Crystal & Symmetry & System & Theory & Result \\
\hline
trigonal Ru2AlSi2 & P-3m1 & on the lattice of Co2AlSi2 & PBEsol & lowest optical phonon at the zone centre (negative if imaginary) 171.6 cm⁻¹ \\
hexagonal NaSe & P63/mmc & - & HSE06 & volume 26 Å³/atom \\
orthorhombic HfTaGa & Ima2 & - & rev-vdW-DF2 & density of states within about 0.2 eV of the Fermi level 0.401 states/eV per atom \\
rhombohedral Ga3B4P7 & R3m & - & PBEsol & shear modulus (Hill average) 79.86 GPa; Young's modulus (Hill average) 194.9 GPa; elastic constant C11 215.4 GPa; elastic constant C12 57.55 GPa; elastic constant C13 52.28 GPa; elastic constant C33 298.8 GPa \\